Computed values

V2Nb2Ta (Cm) by PET-MAD-S 1.6 (machine-learned potential) -> transverse speed of sound in a polycrystal 1.752 km/s, elastic Debye temperature 232.3 K
ordered K0.5Na0.5CuTe0.5Se0.5 (C2/m) by DFT (PBEsol) -> transverse speed of sound in a polycrystal 2.177 km/s, elastic Debye temperature 251.1 K
CrWTiC3 (P3m1) by hybrid DFT (HSE06) -> transverse speed of sound in a polycrystal 4.268 km/s, elastic Debye temperature 660.4 K
Ga2Ag2Pt3Pd (I4mm) by SevenNet-l3i5 (machine-learned potential) -> transverse speed of sound in a polycrystal 1.537 km/s, elastic Debye temperature 206.4 K
InAl4P5 (I-4) by DFT (r2SCAN) -> transverse speed of sound in a polycrystal 4.059 km/s, elastic Debye temperature 484.2 K
ordered CdS0.75Te0.125Se0.125 (Pm) by DFT (PBEsol) -> transverse speed of sound in a polycrystal 1.781 km/s, elastic Debye temperature 201.4 K
LuIn3O4F4 (P1) by DFT (PBEsol) -> transverse speed of sound in a polycrystal 2.342 km/s, elastic Debye temperature 335.0 K
NbZnLaPbO6 (R3) by hybrid DFT (HSE06) -> transverse speed of sound in a polycrystal 2.435 km/s, elastic Debye temperature 343.7 K
InZnZr2 (Pmmm) by hybrid DFT (HSE06) -> transverse speed of sound in a polycrystal 2.497 km/s, elastic Debye temperature 304.8 K
ordered Mg1.5Zn0.5YSi2 (Fmmm) by HSE12 -> transverse speed of sound in a polycrystal 3.557 km/s, elastic Debye temperature 437.9 K
SnCO2Cl (C2/m) by DFT (PBEsol) -> transverse speed of sound in a polycrystal 1.635 km/s, elastic Debye temperature 208.9 K
PtCo5Mo2 (Amm2) by SevenNet-0 (machine-learned potential) -> transverse speed of sound in a polycrystal 2.374 km/s, elastic Debye temperature 345.5 K
ordered BeZnTe1.5S0.5 (Pm) by SevenNet-l3i5+D3(BJ) (machine-learned potential) -> transverse speed of sound in a polycrystal 2.145 km/s, elastic Debye temperature 251.9 K
PbMnLa (P4/nmm) by DFT (PBEsol) (remark: not the ground state) -> transverse speed of sound in a polycrystal 1.509 km/s, elastic Debye temperature 170.8 K
Cu3Rb2KAsP (R3m) by PET-MAD-S 1.6 (machine-learned potential) -> transverse speed of sound in a polycrystal 1.770 km/s, elastic Debye temperature 198.5 K
NiYB2 (Amm2) by DFT (PBEsol) -> transverse speed of sound in a polycrystal 3.456 km/s, elastic Debye temperature 485.3 K
ZrIn2F6 (C2/m) by DFT (PBEsol) -> transverse speed of sound in a polycrystal 1.322 km/s, elastic Debye temperature 164.2 K
KSnSe3 (P-1) by DFT (PBEsol) -> transverse speed of sound in a polycrystal 1.291 km/s, elastic Debye temperature 136.9 K
ordered SrCaCdAsSb0.5P0.5 (Cm) by SevenNet-0+D3(BJ) (machine-learned potential) -> transverse speed of sound in a polycrystal 2.004 km/s, elastic Debye temperature 224.1 K
NbAg3Se2Te2 (Cmm2) by DFT (r2SCAN) -> transverse speed of sound in a polycrystal 1.406 km/s, elastic Debye temperature 148.2 K
ZnV3Nb2 (Amm2) by PET-OMAD-S (machine-learned potential) -> transverse speed of sound in a polycrystal 2.099 km/s, elastic Debye temperature 289.1 K
BeK2Rb2AsP (R3m) by PBE0 -> transverse speed of sound in a polycrystal 1.601 km/s, elastic Debye temperature 162.5 K
ZnPtSr2 (Amm2) by hybrid DFT (HSE06) -> transverse speed of sound in a polycrystal 1.700 km/s, elastic Debye temperature 182.8 K
Ru2NiZr2Hf (I4mm) by DFT (PBEsol) -> transverse speed of sound in a polycrystal 2.460 km/s, elastic Debye temperature 323.4 K